Calculated properties

Formula	Space group	System	Theory	Result
wurtzite indium monoantimonide	-	+1.12% shear, axes [11$\bar{2}$0] and [0001]	r²SCAN	average nearest-neighbor distance ⟨d$_{NN}$⟩ 2.834 Å; shortest center-to-vertex distance in the Sb coordination polyhedron 2.834 Å; maximum first-shell bond length around antimony 2.847 Å
Y2Pb	P4/nmm	on the lattice of Y2Sb	r²SCAN	average nearest-neighbor distance ⟨d$_{NN}$⟩ 3.151 Å; mean distance between the lead site and the 9 closest atoms 3.233 Å
Hg$_{4}$ZnSe$_{2}$Te$_{3}$	C2/m	lattice parameters set to CdHg$_{4}$Se$_{2}$Te$_{3}$ values	PBEsol	average nearest-neighbor distance ⟨d$_{NN}$⟩ 2.835 Å; mean distance between the zinc site and the 6 closest atoms 2.801 Å
Al$_{5}$Ga$_{2}$P$_{4}$As$_{3}$	R3m	lattice parameters set to In$_{2}$Al$_{5}$P$_{4}$As$_{3}$ values	r²SCAN	average nearest-neighbor distance ⟨d$_{NN}$⟩ 2.444 Å; mean distance between the gallium site and the 4 closest atoms 2.465 Å